Computed values

- rhombohedral CdGaSbSe [R3m, No. 160]: r2SCAN+rVV10 density 5.59 g/cc, cohesive energy 2.92 eV atom⁻¹
- trigonal Rb₂AgCrCl₆ [P3̄m1, No. 164]: r²SCAN density 3.21 g/cc, E_compound − E_competing phases 10 meV atom⁻¹, cohesive energy 3.24 eV atom⁻¹
- cadmium telluride (CdTe): r²SCAN density 5.64 g/cc, E_compound − E_competing phases -336 meV atom⁻¹ [expt.: density 5.86 g/cm³ (300 K)]
- Ba3Dy4O9 [R32]: r2SCAN0 density 7.44 g/cc, E_compound − E_competing phases 24 meV atom⁻¹
- orthorhombic Cu₅Sn₂ [Cmcm, No. 63]: r²SCAN density 8.74 g/cc, E_compound − E_competing phases 41 meV atom⁻¹, cohesive energy 3.66 eV atom⁻¹, DOS at the Fermi level 0.32 per eV per atom
- monoclinic bismuth diselenide (BiSe₂) [C2/m, No. 12]: r2SCAN+rVV10 density 7.27 g/cc, E_compound − E_competing phases 16 meV atom⁻¹, cohesive energy 2.98 eV atom⁻¹
- rhombohedral NiMn₂V₃(AsO₄)₆ [R3, No. 146]: r2SCAN+U density 4.02 g/cc, E_compound − E_competing phases 55 meV atom⁻¹
- orthorhombic potassium silver carbonate (KAgCO₃) [Ibca, No. 73]: r2SCAN+rVV10 density 4.12 g/cc, E_compound − E_competing phases -38 meV atom⁻¹, cohesive energy 4.84 eV atom⁻¹ [expt.: KAgCO3 (phase not stated): density 3.769 g/cm³]
- monoclinic Tb₂OCl₃ [C2/m, No. 12]: r2SCAN+rVV10 density 5.60 g/cc, E_compound − E_competing phases 2 meV atom⁻¹
- heazlewoodite-type trinickel diselenide: r²SCAN density 7.46 g/cc, E_compound − E_competing phases -10 meV atom⁻¹, cohesive energy 4.09 eV atom⁻¹, DOS at the Fermi level 0.43 per eV per atom [expt.: density 7.287 g/cm³ (rhombohedral, X-ray density)]
- orthorhombic Ba₄P [Fdd2, No. 43]: r²SCAN density 3.50 g/cc, cohesive energy 2.91 eV atom⁻¹, DOS at the Fermi level 0.25 per eV per atom
- Sr2Y3Te6 [C2/m]: r2SCAN+rVV10 density 5.36 g/cc, E_compound − E_competing phases 43 meV atom⁻¹, cohesive energy 4.67 eV atom⁻¹, DOS at the Fermi level 0.29 per eV per atom